DFT results

non-crystalline Ga-Zn oxide of metal composition Ga:Zn = 5:1, O atom (bonded to 1 Ga and 2 Zn; to 1 Ga and 3 Zn without the defect; 1.74 Å from the defect) at an O vacancy holding two H (charge +2; as one H on metal and a hydroxyl; the missing O was bonded to 2 Ga and 2 Zn; nearest metals Ga at 1.8 Å, Zn at 2.2 Å, Ga at 2.3 Å, Zn at 2.5 Å and Ga at 3.2 Å) by HSE06 on r²SCAN geometries (remark: such values missed their lab check; a learned potential made the glass; the sign means little, as η is near 1) → oxygen-17 quadrupolar coupling C_Q -2.94 MHz
bixbyite In2O3 (Ia-3), Y on In's site, C2-symmetric In site, neutral by HSE06 (partly with r²SCAN force constants) + T-matrix and Boltzmann transport (remark: the same calculation in r2SCAN missed its lab check) → lattice heat conductivity for 1 × 10¹⁷ defects per cubic centimetre at 300 K 12.8 W/m-K, κL at 300 K with 1 × 10¹⁸ defects/cm³ 12.8 W/m-K, phonon thermal conductivity at 300 K and a defect density of 1 × 10¹⁹ cm⁻³ 12.7 W/m-K, lattice thermal conductivity κL (300 K, 1e20 defects/cm³) 12.6 W/m-K, lattice thermal conductivity (LTC) with 1 × 10^21 defects/cm^3 at T = 300 K 11.6 W/m-K
non-crystalline In-Ga oxide of metal composition In:Ga = 2:1, O atom (neighbours Ga at 1.84 Å (which has 4 O), In at 2.13 Å (5 O), In at 2.23 Å (5 O); 2.42 Å from the defect) at interstitial H (charge -1; as H on metal; nearest metals In at 1.9 Å, In at 2.0 Å, In at 2.4 Å, Ga at 2.7 Å and Ga at 3.2 Å) by r²SCAN (remark: such values missed their lab check; a learned potential made the glass; usually not the lowest form at this charge) → oxygen-17 quadrupolar coupling C_Q 4.89 MHz, quadrupolar asymmetry parameter ηQ 0.48
CO2 adsorbed on α-quartz SiO2(0001) with 9.7 geminal silanols per nm², coverage 0.70 per nm², intact by r²SCAN+rVV10 → Q_Bader(adsorbate), net -0.01 e, vacuum-level change caused by the adsorbate -0.01 eV
hydroxylated monoclinic ZrO2(-111) facet bearing 4.5 bridging OH groups per square nanometer, full inhibitor layer of butylphosphonic acid (bound by BuPO3H2 + OH* → PC4H10O3* + H2O), 4.5 molecules per nm² in a 1.33 nm² surface cell by r²SCAN+rVV10 → HOMO level of the slab relative to vacuum -5.82 eV, energy of the slab's lowest empty electronic level with the vacuum level at zero -1.47 eV
(111) face of bare copper, ordered monolayer of the thiol C4H10S (R-SH → RS* + ½ H2, R = butyl) by optB88-vdW on rev-vdW-DF2 geometries (remark: not checked against measurements; without the metal adatoms that real thiolates bind; a small difference, which magnifies errors) → reaction energy ΔEr per molecule inserted into the monolayer (from 3.64 to 4.55 molecules/nm², negative if downhill) -1.5 eV, reaction energy ΔEr per molecule inserted into the monolayer (from 4.55 to 5.21 molecules/nm², negative if downhill) -1.3 eV
the gas-phase oxidative addition RhCp + CH3OH → RhH(CH3O)Cp by transition-state theory with Eckart tunneling on PBE0-D3(BJ)//ωB97X-D3(BJ) (remark: the same calculation in ωB97M-V missed its lab check on rates; needs a change of spin, so may be far slower; may be far slower at low pressure) → decadic logarithm of the infinite-pressure rate coefficient in cm³ s⁻¹ molecule⁻¹ for the singlet route at 100 °C -15.5, decadic logarithm of the infinite-pressure rate coefficient in cm³ s⁻¹ molecule⁻¹ for the singlet route at 200 °C -15.3, decadic logarithm of the infinite-pressure rate coefficient in cm³ s⁻¹ molecule⁻¹ for the singlet route at 300 °C -15.2, decadic logarithm of the infinite-pressure rate coefficient in cm³ s⁻¹ molecule⁻¹ for the singlet route at 400 °C -15.1
a-InGaZnO4 cooled at a rate of 3 × 10¹² K/s, In atom (neighbours O at 2.04, 2.14, 2.28, 2.41 and 2.58 Å; H at 1.78 Å; nearest metal In at 3.14 Å; 1.78 Å from the defect) at an O vacancy holding one H (charge -1; as H on metal; the missing O was bonded to 2 In and 1 Zn; nearest metals Zn at 1.4 Å, Ga at 1.5 Å, In at 2.4 Å, Zn at 2.9 Å and Zn at 3.5 Å) by r²SCAN (remark: such values missed their lab check, which had only other elements; a learned potential made the glass; metals trap two of the electrons, and in HSE06 such forms are almost never as stable as charge +1) → C_Q (e²qQ/h) of ¹¹⁵In -326 MHz, quadrupolar asymmetry parameter ηQ 0.81
ZrN (zirconium mononitride) (Fm-3m), Si diffusing by the vacancy mechanism, Zr-site substitutional–vacancy pair, vacancy also on the Zr site by PBEsol on r²SCAN geometries (remark: not checked against measurements; activation energies built on it missed their lab check) → migration energy for three-dimensional diffusion 4.14 eV, energy of the highest solute–vacancy exchange transition state above the lowest-energy solute–vacancy pair 1.30 eV
(0001) face of bare cobalt, ordered monolayer of the thiol C11H24S (R-SH → RS* + ½ H2, R = undecyl), molecular coverage 4.76 nm⁻², 1 per periodic cell by rev-vdW-DF2 → N_gauche in the tails 0 per cell, average number of bonds to the surface 3 per molecule, mean bonding distance between sulfur in the molecule and cobalt in the surface 2.26 Å
gas-phase reaction BMe2(hfac) → BMe2 + hfac, hfac: hexafluoroacetylacetonato by a collision-limit estimate on CCSD(T)//PBE0-D3(BJ) (remark: not checked against measurements) → log10 of the upper limit to the high-pressure-limit rate constant (s⁻¹) at 200 °C -38.9, log10 of the upper limit to the high-pressure-limit rate constant (s⁻¹) at 300 °C -28.3, log10 of the upper limit to the high-pressure-limit rate constant (s⁻¹) at 400 °C -20.9
amorphous In-Ga-Zn oxide (In:Ga:Zn = 2:1:2), Ga atom (neighbours O at 1.89, 1.90, 1.93 and 1.96 Å; H at 1.74 Å; nearest metal Zn at 2.78 Å; 1.74 Å from the defect) at interstitial H (charge -1; as H on metal; nearest metals Ga at 1.7 Å, Ga at 1.8 Å, In at 2.7 Å, Zn at 3.0 Å and Ga at 3.3 Å) by r²SCAN (remark: not checked against measurements; a learned potential made the glass; usually not the lowest form at this charge; without the cell's charged background, about 0.2 eV higher per unit of positive charge; with the core hole its sign may differ) → ΔEB(Ga 1s, initial state) with respect to the pristine-film Ga average 0.12 eV, Ga 1s binding energy shift in the initial-state approximation, relative to the same atom without the defect -0.15 eV
a single Ru adatom on one layer of pseudomorphic Ag on Pt(111) by GGA-PBEsol (remark: the added element's arrangement is assumed) → nearest-neighbor Ag distance at the lowest-energy site 2.61 Å, had at the global-minimum site (zero at the clean surface's outermost atom) 1.98 Å, QTAIM (Bader) charge at the minimum-energy site 0.18 e, adatom local spin magnetic moment, magnitude, by Hirshfeld analysis at the energetically most favorable site 2.61 μ_B, energy cost of moving from the fcc to the hcp hollow 0.045 eV
NiSi (nickel monosilicide) (Pnma), Y-for-Si substitution (YSi) by r²SCAN → net Bader charge of yttrium 1.58 e, μ(Y) 0.0 μ_B, relaxation volume ΔV_rel 14.3 Å^3, shortest yttrium-nickel distance 2.50 Å, shortest yttrium-silicon distance 2.84 Å
neutral Mn atom interacting with a neutral Lu atom in vacuum, lowest state identified, negative values mean the lutetium end is negative by scalar-relativistic r²SCAN → dipole moment at R = 0.3 Å -0.63 D, dipole moment at R = 0.35 Å 1.83 D, dipole moment at R = 0.4 Å 1.35 D, dipole moment at R = 0.45 Å -2.00 D, dipole moment at R = 0.5 Å -3.08 D, dipole moment at R = 0.6 Å -3.70 D
an extra La atom in amorphous Si3N4, Fermi level at mid-gap by DD-PBE0 on r²SCAN geometries (remark: not checked against measurements; a learned potential made the glass; the guest binds to a flaw of the glass in some cells) → minimum-energy charge state q 1 e
gaseous RuCl2(CO)3, name: tricarbonyldichlororuthenium by ωB97M-V//ωB97X-D3(BJ) → r_rms of the extra electron's orbital in the relaxed anion 1.8 Å
hcp Ru(0001) roughened by 0.5 monolayer of its own atoms on random lattice sites, mean value from 2 model surfaces, 101 Å² per periodic surface cell by LAK + Boltzmann transport (remark: the same calculation in r2SCAN missed its lab check) → non-specularity 1 − p of electron scattering (0 if specular) 0.771, resistivity size-effect coefficient per surface, Δρ × t, thick-film limit 5.53 μΩ cm nm
aqueous half-reaction [Cu(C5H7O2)(H2O)4]⁺ + e⁻ ⇌ [Cu(C5H7O2)(H2O)] + 3 H2O, ligand, in any protonation state: acetylacetonate by r²SCAN-D4/SMD//B3LYP-D4 with no outer waters and a literature proton hydration energy (remark: the same calculation in ωB97M-V/SMD missed its lab check; the method's mean absolute error on like measurements is 0.26 V) → standard potential E° vs. SHE -0.26 V
β-Si3N4(0001) (6.0 NH2/nm², 6.0 NH/nm²), surface N atom (bonded to H and Si, and to Ta of the adsorbate; donating an H bond to N; 0.1 Å above the adsorbate-free surface's top heavy atom) beside the adsorbed product of the step N-H* + Ta(NMe2)5 → N-Ta(NMe2)4* + HNMe2, areal coverage of 0.67 per square nanometer by PBEsol ΔSCF on r²SCAN+rVV10 geometries (remark: its lab check passed, but had no case like this; the product may have lower forms) → nitrogen 1s ionisation energy referred to the adsorbate-free surface's vacuum level after calibration against a single measured line 401.13 eV, N 1s core-level shift with respect to the substrate line 0.58 eV
near-interface Si dangling bond (back bonds: 2 N, 1 O) in Si4O5N2 on Si(001), 4.1 Å into the amorphous Si4O5N2 from interface 1, total charge 0, reaction: Si• + NH3 → Si-NH2 + H by r²SCAN+rVV10 (remark: one path at one site in one model; the bonds that change differ from those named; not checked against measurements) → reverse reaction barrier 0.15 eV
the reaction CH3CCHCCH* → CH2CCHCCH* + H* on Mo(321) by RPBE//rev-vdW-DF2 (remark: not checked against measurements) → ΔrE for separately adsorbed species -0.12 eV
excess Mo atom in non-crystalline Nb2O5, q = 0, mean over supercells by r²SCAN (remark: not checked against measurements; a learned potential made the glass) → activation barrier for moving 10 Å from the ground-state site 2.64 eV
4H-silicon carbide (P6_3mc), vacant Si site adjacent to an O-for-C substitution (VSi–OC), 4H host, complex of charge -2 spanning the Si site (4 C atoms 1.88–1.89 Å away) and the C site (4 Si atoms 1.88–1.90 Å away) by r²SCAN (remark: such values missed their lab check; the frozen core may make Si's shifts 10 to 20% too large) → initial-state ΔEB(Si 2p) w.r.t. perfect crystal (avg. of 2 atoms at r = 2.3 Å from defect center, lower-valued of 2 site types at this r) 0.38 eV, initial-state Si 2p core-level shift (CLS, binding-energy scale) from pristine bulk for one atom in the shell 2.3 Å from the defect center, higher in value of the shell's 2 site classes 0.42 eV, initial-state ΔEB(Si 2p) w.r.t. perfect crystal (avg. of 3 atoms at r = 3.2 Å from defect center, lower-valued of 2 site types at this r) -1.23 eV, mean Si 2p BE shift vs. defect-free bulk in the initial-state approximation (2 atoms 3.2 Å from the defect centre, higher-valued of 2 groups at this distance) -1.13 eV, initial-state ΔEB(Si 2p) w.r.t. perfect crystal (avg. of 2 atoms at r = 4.0 Å from defect center, lower-valued of 2 site types at this r) -1.24 eV, initial-state Si 2p core-level shift (CLS, binding-energy scale) from pristine bulk for one atom in the shell 4.0 Å from the defect center, higher in value of the shell's 2 site classes -1.19 eV